r2SCAN gives a neutral Bi vacancy in BiLa6O12 (R-3) (Bi-rich) a formation energy without structural relaxation of 11.38 eV and a change in total magnetic moment of 1 Bohr magnetons. r2SCAN+rVV10 with HSE06 band edges gives an Al interstitial in Al2MgS4 (R-3m) (in the growth that favours it most) (remark: further charges may be stable) a defect formation energy ΔHD,q (q = +3, EF = EV) of -2.39 eV, a defect formation energy ΔHD,q (q = +2, EF = EV) of -1.41 eV and a defect formation energy ΔHD,q (q = +1, EF = EV) of -0.27 eV. r2SCAN with HSE06 band edges gives a Li atom occupying a Ca lattice site in CdCa9O10 (C2/m) (site 2a at 0 0 0) (remark: further charges may be stable) a (0/-) acceptor level above the valence band of 1.03 eV and a (0/-) acceptor level below the conduction band of 4.06 eV. DD-RSH-CAM gives Na on Ga's site in Na8Ga2O7 (P21/c) (site 4e at 0.19 0.72 0.15) a (0/-) acceptor level above the valence band of 3.51 eV, a (0/-) acceptor level below the conduction band of 2.80 eV, a (-/2-) double acceptor level above the valence band of 4.08 eV and a (-/2-) double acceptor level below the conduction band of 2.23 eV.